First-principles data

Within r2SCAN+rVV10, a tetragonal SrNb<sub>4</sub>O<sub>6</sub> (001)/hexagonal BaAgP (10-10) junction is found to have a shortest interatomic distance across the interface of 2.41 Å and an interfacial dipole of -0.698 eV.

Within r2SCAN+rVV10, a cubic GaP (100)/monoclinic Y<sub>2</sub>MoO<sub>6</sub> (100) junction is found to have an interfacial work of separation of 0.735 J/m^2, a shortest interatomic distance across the interface of 1.96 Å and an interfacial dipole of 0.904 eV.

In experiments on Pt on HfO2, the Schottky barrier for electrons is 3.3 eV (film, from band gap minus valence band offset, XPS). Pt(111) on HfO2(101) (tetragonal zirconia structure) was studied in r2SCAN+rVV10 with HSE06 band edges, where its n-type Schottky barrier height equals 3.25 eV.

P63/mmc NiSb(10-10) on P63/mmc MoTe2(0001) was studied in r2SCAN+rVV10 (remark: this method failed a lab check: work of separation), where its interfacial work of separation equals 0.348 J/m^2.

ScSi on CdTe (110) was studied in r2SCAN with HSE06 band edges (remark: this method failed a lab check: a barrier's change between two contacts on one III–V crystal; this method failed a lab check: a barrier's change between two nitrides or other such compounds on Si or Ge), where its n-type Schottky barrier height equals 0.189 eV and its p-type Schottky barrier height equals 1.05 eV.

P6/mmm YSi2(11-20) on P6/mmm NbAu2(10-10), fit 4 was studied in r2SCAN+rVV10, where its interfacial work of separation equals 3.00 J/m^2, its shortest interatomic distance across the interface equals 2.42 Å and its CPD equals -0.213 eV.

Within r2SCAN+rVV10, a hexagonal NdGa<sub>2</sub> (10-11)/tetragonal Cu<sub>2</sub>CdSiTe<sub>4</sub> (110) junction, coincidence cell 2 is found to have a shortest interatomic distance across the interface of 2.38 Å and an interfacial dipole of -1.08 eV.

orthorhombic In<sub>2</sub>AlP<sub>3</sub> [Imm2] was studied in HSE06, where its calculated minimum direct band gap equals 2.18 eV and its calculated band gap with SOC equals 2.17 eV.

a face-centered cubic Ag (110)/zircon-type NbBO<sub>4</sub> (110) junction was studied in r2SCAN+rVV10 (remark: this method failed a lab check: work of separation), where its interfacial work of separation equals 0.615 J/m^2.

a hexagonal MoN (10-10) contact on L-Mg<sub>2</sub>NF (001) was studied in r2SCAN+rVV10 with HSE06 band edges (remark: this method failed a lab check: a barrier's change between two metals on one substrate), where its n-type Schottky barrier height equals 1.15 eV and its p-type Schottky barrier height equals 2.52 eV.

a monoclinic SrGeO<sub>3</sub> (10-1)/hexagonal CdSe (10-10) junction was studied in r2SCAN+rVV10, where its interfacial work of separation equals 0.504 J/m^2, its shortest interatomic distance across the interface equals 2.19 Å and its interfacial dipole equals -0.292 eV.

Within r2SCAN+rVV10, a cubic CaSe (100)/cubic Si (100) junction is found to have a shortest interatomic distance across the interface of 2.48 Å and an interfacial dipole of -1.70 eV.

Within r2SCAN+rVV10, P21/m Bi2In4S9(001) on F-43m ZnS(100), fit 2 is found to have an interfacial work of separation of 0.705 J/m^2, a shortest interatomic distance across the interface of 2.30 Å and an interfacial dipole of -0.602 eV.

orthorhombic CdGa<sub>2</sub>O<sub>4</sub> (cadmium gallate) [Pnma] was studied in an estimate of the branch point (r2SCAN), where its E<sub>CNL</sub> − E<sub>V</sub> equals 2.97 eV.

cubic MgS (100) with a cubic LiBr (100) overlayer was studied in r2SCAN+rVV10 with HSE06 band edges, where its hole barrier from LiBr into MgS equals -1.01 eV and its electron barrier from MgS into LiBr equals 1.29 eV.

Within HSE06 + SOC, Si<sub>1−x</sub>Ge<sub>x</sub> (x = 0.96875)/Ge grown on Si<sub>0.375</sub>Ge<sub>0.625</sub>(001) is found to have an electron barrier from Si<sub>0.03125</sub>Ge<sub>0.96875</sub> into Ge of -0.00329 eV, a hole barrier from Si<sub>0.03125</sub>Ge<sub>0.96875</sub> into Ge of -0.0309 eV, a calculated band gap of Si<sub>0.03125</sub>Ge<sub>0.96875</sub> of 0.729 eV and a calculated band gap of Ge of 0.695 eV.